{"compound": "gallium zinc oxide (amorphous, 1 Ga per 2 Zn)", "system": "O atom (neighbours Zn at 1.83 Å (which has 3 O), Zn at 1.90 Å (4 O), Zn at 1.98 Å (4 O); 2.98 Å from the defect) at an O vacancy (charge +2; the missing O was bonded to 4 Zn; nearest metals Zn at 1.9 Å, Zn at 2.1 Å, Zn at 2.4 Å, Zn at 3.0 Å and Zn at 3.3 Å)", "method": "r²SCAN", "remark": "such values missed their lab check; a learned potential made the glass", "electric quadrupole coupling constant C_Q of the O-17 nucleus [MHz]": -3.29, "electric field gradient asymmetry parameter": 0.57}
{"compound": "amorphous In-Ga-Zn oxide (In:Ga:Zn = 1:4:1)", "system": "O atom (bonded to 3 Ga; 2.73 Å from the defect) at an O vacancy (charge +2; the missing O was bonded to 1 In and 3 Ga; nearest metals Ga at 2.1 Å, Ga at 2.2 Å, Ga at 2.3 Å, In at 2.5 Å and Ga at 3.1 Å)", "method": "LAK on r2SCAN geometries", "remark": "such values missed their lab check; a learned potential made the glass; includes a lasting rearrangement of the glass", "electric quadrupole coupling constant C_Q of the O-17 nucleus [MHz]": 6.29}
{"compound": "indium zinc oxide (amorphous, 2 In per 1 Zn)", "system": "O atom (bonded to 3 In and 1 Zn; 3.25 Å from the defect) at an O vacancy holding one H (charge -1; as H on metal; the missing O was bonded to 2 In and 2 Zn; nearest metals Zn at 2.1 Å, Zn at 2.2 Å, In at 2.5 Å, In at 2.5 Å and In at 3.2 Å)", "method": "r²SCAN", "remark": "such values missed their lab check; a learned potential made the glass; the structure isn't a minimum in HSE06; it may ionize in a larger cell; metals trap two of the electrons, and in HSE06 such forms are almost never as stable as charge +1; includes a lasting rearrangement of the glass", "electric quadrupole coupling constant C_Q of the O-17 nucleus [MHz]": 1.97, "electric field gradient asymmetry parameter": 0.53}
{"compound": "gallium zinc oxide (amorphous, 1 Ga per 5 Zn)", "system": "O atom (bonded to 2 Ga and 2 Zn; to 2 Ga and 1 Zn without the defect; 3.09 Å from the defect) at an O vacancy holding one H (charge -1; as H on metal; the missing O was bonded to 4 Zn; nearest metals Zn at 1.6 Å, Zn at 1.8 Å, Zn at 1.8 Å, Zn at 2.5 Å and Zn at 3.4 Å)", "method": "HSE06 on r2SCAN geometries", "remark": "such values missed their lab check; a learned potential made the glass; metals trap two of the electrons, and in HSE06 such forms are almost never as stable as charge +1", "electric quadrupole coupling constant C_Q of the O-17 nucleus [MHz]": 3.84}